Calculated properties

We ran DD-r2SCAN on the (H_i + Zn_Al) complex in α-aluminium oxide (net spin 1 μB at charge -1 and 0 μB at charge -2) (remark: one charge is never the lowest (negative U); the pair isn't bound at some charges; such values missed their lab check) and found that its 0 K emission peak width (FWHM) for capture of a CBM electron by the -1 charge state is 0.81 eV and its full width at half maximum of the emission band at 0 K for hole capture at charge -2 is 0.81 eV.
We ran HSE06 hybrid DFT on the (Si_C + Al_Si) complex in 4H-carborundum (on the quasi-cubic site of C and the quasi-cubic site of Si, net spin 1 μB at charge 0 and 0 μB at charge -1) (remark: the pair isn't bound at some charges; such values missed their lab check) and found that its 0 K emission peak width (FWHM) for capture of a CBM electron by the 0 charge state is 0.40 eV and its full width at half maximum of the emission band at 0 K for hole capture at charge -1 is 0.38 eV.
When the (V_N + P_Si) complex in beta-trisilicon tetranitride (on the N site with 3 Si neighbours at a mean 1.74 Å, net spin 0 μB at charge -2 and 1 μB at charge -3) is calculated with r2SCAN meta-GGA (remark: it has rearranged away from the named sites; such values missed their lab check), the full width at half maximum of the emission band at 0 K for hole capture at charge -3 is 0.41 eV.